formula & case & functional & remark & result \\
\hline
single W dopant replacing a host atom 2.2 Å under the Rh(111) surface & - & rev-vdW-DF2 & this method missed its lab check on pure metals & substitution energy of W for Rh relative to bulk W and bulk Rh -1.59 eV; segregation energy ΔE_seg referenced to a like site 4.3 Å beneath the surface (negative values favour this site) -0.48 eV \\
distorted cubic TaN(100) without adsorbates & surface Ta atom (bonded to H and 5 N; 0.5 Å below the adsorbate-free surface's top heavy atom) beside reacted HCl (split into Cl (on Ta) and H (on Ta)), coverage 0.65 per nm² & r2SCAN ΔSCF on r2SCAN+rVV10 geometries & its lab check passed, but had no case like this; the thin slab distorts; the surface is metastable, as it has a lower form; the slab is probably too thin, so it may be 0.4 eV off; other products may be lower & ΔBE(Ta 4f7/2) vs. the substrate peak -0.26 eV; Ta 4f7/2 BE shift from the substrate line (initial-state part only) -0.41 eV; ΔBE_final(Ta 4f7/2) vs. substrate peak 0.15 eV \\
antipolar orthorhombic (Pbca) Hf0.5Zr0.5O2 doped with 18.8 cat.% Al, charge-compensated by oxygen vacancies on 4.69% of the O sites & stress-free, one quasi-random Hf13Zr13Al6O61 cell & HSE06 on r2SCAN+rVV10 geometries & not checked against measurements & shift of the highest occupied level from its position in the polar Pca2_1 phase, using anion alignment -0.01 eV; conduction-band offset relative to the polar Pca21 phase (anion-aligned) -0.35 eV \\
gas-phase reaction In(dmap) → In + dmap & dmap: 1-dimethylamino-2-propoxo & r2SCAN-D4//PBE0-D3(BJ) & not checked against measurements; spin-orbit coupling is treated only roughly & reaction enthalpy for bond cleavage at 298 K 342.1 kJ/mol \\
pair of neutral Sc and Ga atoms in vacuum & lowest electronic state found & scalar-relativistic r2SCAN & - & energy spacing of the two most stable electronic configurations identified at an interatomic distance of 1.4 Å 0.63 eV; energy spacing of the two most stable electronic configurations identified at an interatomic distance of 1.5 Å 0.48 eV; energy spacing of the two most stable electronic configurations identified at an interatomic distance of 1.6 Å 0.27 eV; energy spacing of the two most stable electronic configurations identified at an interatomic distance of 1.8 Å 0.22 eV; energy spacing of the two most stable electronic configurations identified at an interatomic distance of 2 Å 0.01 eV; energy spacing of the two most stable electronic configurations identified at an interatomic distance of 2.2 Å 0.08 eV \\
the reaction AlH2Cl* → AlH2* + Cl* on Cu(111) & - & harmonic transition-state theory on r2SCAN+rVV10//rev-vdW-DF2 & the same calculation in rev-vdW-DF2 missed its lab check on barriers & log10 of the forward rate constant in s⁻¹ at 200 °C 7.7; log10 of the forward rate constant in s⁻¹ at 300 °C 8.5; log10 of the forward rate constant in s⁻¹ at 400 °C 9.2; log₁₀(k_−1/s⁻¹), reverse step, per site with θ = 1 for each reacting adsorbate, T = 300 °C 11.7; log10 of the reaction probability per gas-surface collision at 300 °C 0.0 \\
CH2CHC(ads) on Mo(321) & - & rev-vdW-DF2 & - & nearest-neighbour C_ads–Mo_surf distance 2.14 Å; nearest-neighbour H_ads–Mo_surf distance 2.10 Å; maximum C–C bond distance in the adsorbate 1.45 Å; longest C–H bond in the adsorbed species 1.14 Å \\
Si-I & cobalt interstitial adjacent to a substitutional germanium impurity (Co_i–Ge_Si), charge +1, spin 1, about C2v symmetry, nucleus: Si with 3 Si at 2.35 to 2.39 Å, 1 Ge at 2.43 Å and 1 Co at 2.44 Å, 2.44 Å from the atom with the most spin, mean of 2 alike & HSE06 & the isotropic part lacks core polarization & isotropic hyperfine interaction with the ²⁹Si nucleus -6.21 MHz; ²⁹Si anisotropic hyperfine parameter b (with A∥ = a + 2b) 0.97 MHz \\
the gas-phase oxidative addition PtCl2(CO) + HCl → PtHCl3(CO) & - & PW6B95-D3(BJ)//ωB97X-D3(BJ) & the same calculation in ωB97M-V missed its lab check on transition metals' reaction enthalpies & ΔH_rxn at 298 K 7.4 kJ/mol \\
gaseous HfCl(OMe)3⁻ & doublet, anion of: chlorotrimethoxohafnium & ωB97X-D3(BJ) & the ion is at best metastable & Hirshfeld atomic charge of Hf 0.48 e; Hirshfeld atomic charge of Cl -0.39 e; Hirshfeld charge on each methoxy ligand -0.37 e; spin population (Hirshfeld) of the hafnium atom 0.88; spin population (Hirshfeld) of the chlorine atom 0.03; sum of Hirshfeld atomic spin populations within each methoxy group 0.03 \\
α-cristobalite SiO2(101) surface with 4.9 single silanols/nm² & etch step (*O)2SiF2 + H2S(g) → (*O)SiF2(SH) + *OH (H2S breaking the Si-O back bond; once the site has reacted with 1 HF), 1.63 nm² cell & r2SCAN+rVV10 & charges from the smooth valence density & sum of the Bader charges of the atoms from the gas phase at the TS 0.05 e; Bader charge summed over all atoms from the incoming gas in the adsorbed-product configuration 0.01 e \\
calcium-doped Hf0.5Zr0.5O2 in the polar Pca2_1 phase, Ca on 3.12% of cation sites with compensating V_O on 1.56% of O sites & (111) film at 0% biaxial strain, one quasi-random Zr16Hf15CaO63 cell & PBEsol & not checked against measurements & unit-cell parameter a 5.243 Å; b-axis lattice parameter 5.044 Å; lattice constant c 5.076 Å \\